Computed values

RhIr<sub>7</sub> (1 1 0) (Fm-3m) by r2SCAN meta-GGA -> work function 5.11 eV
Ti<sub>6</sub>O<sub>7</sub> (C2/m) by r2SCAN meta-GGA -> bulk modulus 212 GPa
Rh<sub>2</sub>VTe<sub>2</sub> (Pbam) by r2SCAN+rVV10 -> volume 20.1 Å³ per atom
BeSiP2 (I-42d) by evGW0 -> calculated band gap 2.19 eV
U3Ni4Si4 (Immm) by r2SCAN meta-GGA -> net moment 0.01 μB per atom
Cu8Mg4Ge4SbTe15 (Cm), (210) surface by r2SCAN meta-GGA -> surface energy 0.40 J/m²
Ti<sub>12</sub>Ga<sub>3</sub>Ge (Pmmm) by r2SCAN meta-GGA -> volume 16.2 Å³ per atom
SrRhBi<sub>2</sub> (0 0 1) (Immm) by r2SCAN+rVV10 -> work function 2.67 eV
Ca<sub>3</sub>Ga<sub>3</sub>TaSi<sub>2</sub>O<sub>14</sub> (P321) by HSE06 hybrid DFT -> calculated least direct gap 5.98 eV, calculated band gap with spin-orbit coupling 5.87 eV
Li<sub>2</sub>SrSnTe<sub>4</sub> (I-42m), Va<sub>Te</sub><sup>0</sup> by r2SCAN+rVV10 -> change of the net moment by a vacancy 0.00 μB
ZrTiN<sub>2</sub> (R-3m) by DFT (PBEsol) -> density 6.57 g/cm³, energy above competing phases 52 meV/atom, states at Fermi level 0.38 per eV per atom
Cd2OS (Pna21) by r2SCAN+rVV10 -> energy of formation -0.98 eV per atom
Ba<sub>2</sub>Si (0 0 1) (Pnma) by r2SCAN meta-GGA (remark: on (001), with the saddle 0.14 eV below the gas) -> barrier to splitting gaseous NH3 in r2SCAN 0.00 eV
HfZrN2 (R-3m), (10-14) surface by r2SCAN meta-GGA -> surface energy 1.62 J/m²
MgB (R-3m) by r2SCAN meta-GGA -> shear modulus 65 GPa, Young's modulus 159 GPa
PdGeS (Pca21), start: r²SCAN by GW (G0W0@r2SCAN) -> calculated band gap 0.62 eV
Ru2Ir5 (R-3m), (0001) surface, another cut by r2SCAN meta-GGA -> work function 5.64 eV
Ti<sub>6</sub>ZnGa (3 1 2) (Pm-3) by r2SCAN meta-GGA -> surface energy 2.06 J/m²
Ge<sub>3</sub>As<sub>2</sub>Se<sub>6</sub> (0001) (R-3m) by r2SCAN+rVV10 (remark: the crystal distorts in a learned potential) -> semilocal electron affinity 4.45 eV, semilocal ionisation energy 4.82 eV
HfTiZnN (10-10) (P6<sub>3</sub>mc) by r2SCAN meta-GGA -> surface energy 1.64 J/m²
Ca<sub>3</sub>MgTe<sub>4</sub> (P4/mmm) by r2SCAN+rVV10 -> volume 30.6 Å³ per atom
Ti7VO8(SO4)8 (P1) by r2SCAN meta-GGA (remark: the magnetic order is undecided) -> net moment 0.02 μB per atom
Ta6V7 (R-3m), interstitial S by r2SCAN meta-GGA -> binding energy of one added S atom 0.39 eV, volume that one added S atom takes up 17.6 Å³, change of the cell's net moment with one S atom added 0.00 μB
Hf4CuN2 (P63/mmc) by r2SCAN meta-GGA -> bulk modulus 177 GPa
HfOsSb (F-43m) by r2SCAN meta-GGA -> bulk modulus 166 GPa
HgZnTe<sub>2</sub> (P-4m2) by r2SCAN meta-GGA -> bulk modulus 45 GPa
Ag3CdF6 (P21/c) by HSE06 hybrid DFT -> calculated band gap 1.50 eV
Au7Sb (Fm-3m), (111) surface, sites: 1 by RPA, on RPBE's structures -> adsorption energy of OOH in the RPA 4.03 eV
TlScS<sub>2</sub> (P6<sub>3</sub>/mmc) by r2SCANh -> energy of formation -1.63 eV per atom
BiScO4 (P2/c) by r2SCAN+rVV10, without spin-orbit coupling, averaged at 300 K, over all directions -> mean hole mass 2.98 mₑ
Y<sub>2</sub>OsC<sub>2</sub> (Pnma) by r2SCAN+rVV10 -> shear modulus 81 GPa, Young's modulus 205 GPa
Ca<sub>8</sub>Sn<sub>15</sub>SiO<sub>40</sub> (Cm) by HSE06 hybrid DFT -> volume 14.0 Å³ per atom